Calculated properties

## Fm-3m HoTe(100) on P3121 B2O3(01-11)
r2SCAN+rVV10 with HSE06 band edges results
remark: this method failed a lab check: a barrier's change between two metals on one substrate; 4f levels left out
Schottky barrier to the conduction band: 1.59 eV
Schottky barrier to the valence band: 6.93 eV

## Im-3m V(100) on Amm2 BaTiO3(100)
r2SCAN+rVV10 with HSE06 band edges results
remark: this method failed a lab check: a barrier's change between two metals on one substrate
Schottky barrier to the conduction band: 0.696 eV
Schottky barrier to the valence band: 2.82 eV

## TaNi2(001) (I4/mmm)/Cu3VSe4(110) (P-43m) interface
r2SCAN+rVV10 with HSE06 band edges results
remark: this method failed a lab check: a barrier's change between two metals on one substrate
Schottky barrier to the conduction band: 0.651 eV
Schottky barrier to the valence band: 1.05 eV

## I4/mcm Hf2Si(101) on R-3m RbSmS2(10-11), fit 2
r2SCAN+rVV10 with HSE06 band edges results
remark: this method failed a lab check: a barrier's change between two metals on one substrate; 4f levels left out
Schottky barrier to the conduction band: 0.140 eV
Schottky barrier to the valence band: 2.95 eV

## Pt(100) (Fm-3m)/InP(100) (F-43m) interface, lattice match 3
r2SCAN+rVV10 with HSE06 band edges results
remark: this method failed a lab check: a barrier's change between two metals on one substrate
Schottky barrier to the conduction band: 0.704 eV
Schottky barrier to the valence band: 0.678 eV
observed: Pt on InP: Schottky barrier for electrons = 0.52 eV ((110) face, 300 K, n-type, chemically etched surface, I-V), Schottky barrier for holes = 0.74 eV (p-type)

## YSe(100) (Fm-3m)/InP(110) (F-43m) interface
r2SCAN+rVV10 with HSE06 band edges results
remark: this method failed a lab check: a barrier's change between two metals on one substrate
Schottky barrier to the conduction band: 0.575 eV
Schottky barrier to the valence band: 0.807 eV

## HoHg(111) (Pm-3m)/SiC(100) (F-43m) interface, lattice match 4
r2SCAN+rVV10 with HSE06 band edges results
remark: this method failed a lab check: a barrier's change between two metals on one substrate; 4f levels left out
Schottky barrier to the conduction band: 1.22 eV
Schottky barrier to the valence band: 1.00 eV

## Pm-3m SmRh(110) on R-3m MgAl2Se4(0001)
r2SCAN+rVV10 with HSE06 band edges results
remark: this method failed a lab check: a barrier's change between two metals on one substrate; 4f levels left out
Schottky barrier to the conduction band: 0.0592 eV
Schottky barrier to the valence band: 1.90 eV

## Fm-3m Ag(111) on I4/mmm Ca2ZnN2(001)
r2SCAN+rVV10 with HSE06 band edges results
remark: this method failed a lab check: a barrier's change between two metals on one substrate
Schottky barrier to the conduction band: 1.16 eV
Schottky barrier to the valence band: 0.443 eV

## TaN(100) (Fm-3m)/KCl(100) (Fm-3m) interface, lattice match 2
r2SCAN+rVV10 with HSE06 band edges results
remark: this method failed a lab check: a barrier's change between two metals on one substrate
Schottky barrier to the conduction band: 1.57 eV
Schottky barrier to the valence band: 5.02 eV

## TaN(100) (Fm-3m)/Zr3GeO8(001) (I-42m) interface
r2SCAN+rVV10 with HSE06 band edges results
remark: this method failed a lab check: a barrier's change between two metals on one substrate
Schottky barrier to the conduction band: 1.58 eV
Schottky barrier to the valence band: 4.13 eV

## NiAl(110)/YF3(001)
r2SCAN+rVV10 with HSE06 band edges results
Schottky barrier to the conduction band: 3.89 eV

## I-4 Ni3P(101) on P-4m2 Ga2AsP(100) [zincblende (110)]
r2SCAN+rVV10 with HSE06 band edges results
remark: this method failed a lab check: a barrier's change between two metals on one substrate
Schottky barrier to the conduction band: 1.10 eV
Schottky barrier to the valence band: 0.657 eV

## Fe(110) (Im-3m)/4H SiC(10-10) interface
r2SCAN+rVV10 with HSE06 band edges results
remark: this method failed a lab check: a barrier's change between two metals on one substrate
Schottky barrier to the conduction band: 1.63 eV
Schottky barrier to the valence band: 1.51 eV

## P4/mcc TaTe4(100) on Pn-3m SiC2N4(100)
r2SCAN+rVV10 with HSE06 band edges results
remark: this method failed a lab check: a barrier's change between two metals on one substrate
Schottky barrier to the conduction band: 3.89 eV
Schottky barrier to the valence band: 1.68 eV

## Mo2GaC(0001) (P63/mmc)/ZnGeP2(101) (I-42d) interface
r2SCAN+rVV10 with HSE06 band edges results
remark: this method failed a lab check: a barrier's change between two metals on one substrate
Schottky barrier to the conduction band: 1.06 eV
Schottky barrier to the valence band: 0.810 eV